Simulation summary

HSE06 predicts that an O vacancy near the HfO₂/SiO₂/Si₀.₇₅Ge₀.₂₅(001) interface (Si₀.₇₅Ge₀.₂₅ strained to Si) (2.6 Å into the amorphous SiO2 from interface 1, the upper (001) face of Si0.75Ge0.25 against SiO2, total charge 0, reaction: among the atoms of Si-Si + HF, a step that breaks F-H and forms Hf-O, O-Hf, Si-H and Si-F) (remark: one path at one site in one model; the reactants have a lower arrangement; not checked against measurements) has a reaction energy, ΔE of -3.79 eV.
r2SCAN+rVV10 predicts that a regular Hf-O bond near the interface of amorphous-SiO₂-supported orthorhombic Hf₀.₅Zr₀.₅O₂(100) (0.2 Å into the orthorhombic Hf0.5Zr0.5O2 from interface 1, total charge 0, reaction: among the atoms of Hf-O + HF, a step that breaks Zr-O, Hf-O, Hf-O, Hf-O, Si-O and F-H and forms Zr-O, Hf-O, Hf-O, Si-F and O-H) (remark: one path at one site in one model; an end point may not be fully relaxed; the path dips below its end; not checked against measurements) has a reaction energy, ΔE of -0.01 eV.
r2SCAN+rVV10 predicts that an O₂Si-back-bonded Si dangling bond near the SiO₂/Si(110) interface (1.4 Å into the amorphous SiO2 from interface 1, total charge 0, reaction: Si-H + NH3 → Si-NH2 + H2) (remark: one path at one site in one model; an end point may not be fully relaxed; the path dips below its start; not checked against measurements) has a reaction energy, ΔE of -1.23 eV.
HSE06 gives a regular O atom near the interface of amorphous SiO₂ on β-Ga₂O₃(2̄01) (1.4 Å into the amorphous SiO2 from interface 1, total charge +1, reaction: among the atoms of O-H, a step that breaks Ga-O and O-H and forms O-H) (remark: one path at one site in one model; the products have a lower arrangement; not checked against measurements) a reaction energy, ΔE of 0.51 eV.